r2SCAN predicts that ZrSnO4 (zirconium tin oxide) [Pca21] has a net magnetization of 0.00 μB per atom.

r2SCAN+rVV10 predicts that PdTeBr2 [P-1] has a net magnetization of 0.00 μB per atom.

r2SCAN predicts that Rb2WO4 (rubidium tungsten oxide) [C2/m] has a net magnetization of 0.00 μB per atom.

r2SCAN gives ScSiB3O8 [P21/c] a net magnetization of 0.00 μB per atom.